compound; case; method; result
single gas-phase pair of neutral Be and Cu atoms; lowest-energy electronic state found; scalar-relativistic r2SCAN; "highest occupied orbital energy (0.8 Å apart) -3.79 eV; highest occupied orbital energy (0.9 Å apart) -3.82 eV; highest occupied orbital energy (1 Å apart) -3.90 eV; highest occupied orbital energy (1.1 Å apart) -3.98 eV; highest occupied orbital energy (1.2 Å apart) -4.04 eV; highest occupied orbital energy (1.3 Å apart) -4.10 eV"
single gas-phase pair of neutral C and Pb atoms; lowest-energy electronic state found; scalar-relativistic r2SCAN; "highest occupied orbital energy (0.5 Å apart) -7.04 eV; highest occupied orbital energy (0.6 Å apart) -6.60 eV; highest occupied orbital energy (0.7 Å apart) -6.54 eV; highest occupied orbital energy (0.8 Å apart) -6.58 eV; highest occupied orbital energy (0.9 Å apart) -6.67 eV; highest occupied orbital energy (1 Å apart) -6.75 eV"
an isolated pair of neutral Mo and Tl atoms; lowest electronic state found; scalar-relativistic r2SCAN; "highest occupied orbital energy (0.4 Å apart) -3.39 eV; highest occupied orbital energy (0.45 Å apart) -3.44 eV; highest occupied orbital energy (0.5 Å apart) -4.41 eV; highest occupied orbital energy (0.6 Å apart) -4.21 eV; highest occupied orbital energy (0.7 Å apart) -4.06 eV; highest occupied orbital energy (0.8 Å apart) -3.88 eV"
single gas-phase pair of neutral P and Nb atoms; lowest-energy electronic state found; scalar-relativistic r2SCAN; "highest occupied orbital energy (0.2 Å apart) -3.68 eV; highest occupied orbital energy (0.25 Å apart) -3.22 eV; highest occupied orbital energy (0.3 Å apart) -3.19 eV; highest occupied orbital energy (0.35 Å apart) -3.13 eV; highest occupied orbital energy (0.4 Å apart) -2.42 eV; highest occupied orbital energy (0.45 Å apart) -4.92 eV"